We ran DFT-r2SCAN on the (11-20) surface of HfTi3C2N2 in R3m (6.1 Å film) and found that its surface energy σ is 3.29 J m-2.
When Ti₂InN MAX phase (112̄0) (thickness t = 4.6 Å) is calculated with DFT-PBEsol, the surface energy σ is 1.99 J m-2.
We ran DFT-r2SCAN on Ba5 Mg1 Sr4 (101) in P4/mmm (thickness t = 17.2 Å) and found that its surface energy σ is 0.44 J m-2.
We ran DFT-HSE06 on Hf1 O3 Pb1 (112̄0) in R3̄ (thickness t = 11.0 Å) and found that its surface energy σ is 0.69 J m-2.